BaMgAu2V2O8 (space group P-3, No. 147) was studied in SCAN+rVV10, where its formation energy per atom equals -2.2 eV per atom.

Re2MoS5Se (space group Cm, No. 8) was studied in r2SCAN+D3(BJ), where its formation energy per atom equals -0.6 eV per atom.

ordered Ta1.5Nb0.5Au3 (space group Amm2, No. 38) was studied in DFT (LDA) (remark: doubtful: it includes the strain energy of another functional's geometry), where its formation energy per atom equals -0.1 eV per atom.

Within DFT-r2SCAN, Mg2V3O8 (magnesium vanadium oxide) (space group P63mc, No. 186) (remark: doubtful: the cells may differ in a second way, such as a distortion that only some of them made, so their differences needn't come from the stated change) is found to have a formation energy per atom of -2.7 eV per atom.

intermetallic CsIn5Bi2 (space group P3m1, No. 156) was studied in PET-MAD-S 1.6 (machine-learned potential), where its formation energy per atom equals -0.1 eV per atom.

PbGe4SSe4 (space group R3m, No. 160) was studied in DFT-PBEsol, where its formation energy per atom equals -0.3 eV per atom.

Within r2SCAN+rVV10, Ge3S2Se2Te2 (space group P3m1, No. 156) is found to have a formation energy per atom of -0.1 eV per atom.

Within DFT-r2SCAN, Mg2Cd4SeSTe4 (space group Cm, No. 8) is found to have a formation energy per atom of -0.8 eV per atom.

intermetallic NbMn4Cd (space group F-43m, No. 216) was studied in MS-B86bl (remark: doubtful), where its formation energy per atom equals 0.2 eV per atom.

Within rev-vdW-DF2, RbAsS2 (space group Cc, No. 9) (remark: doubtful: it includes the strain energy of another functional's geometry) is found to have a formation energy per atom of -0.7 eV per atom.

Hf2Ta3VC4 (hafnium tantalum vanadium carbide) (space group C2, No. 5) was studied in MS-B86bl, where its formation energy per atom equals -0.7 eV per atom.

Within RPA@r2SCAN, MoIr (space group P4/mmm) is found to have a formation energy per atom of -0.3 eV per atom.

intermetallic WNi2Au (space group P4/mmm, No. 123) was studied in DFT-r2SCAN, where its formation energy per atom equals 0.1 eV per atom.

GaAl5N4P2 (space group P3m1) was studied in PBEsol+D3(BJ) (remark: doubtful: it includes the strain energy of another functional's geometry), where its formation energy per atom equals -0.9 eV per atom.

Within DFT-PBEsol, Ca2ZnH3O3F3 (space group Cm, No. 8) is found to have a formation energy per atom of -2.3 eV per atom.

Within DFT-HSE06, ZnH2CdO2Cl2 (space group P3m1) is found to have a formation energy per atom of -1.2 eV per atom.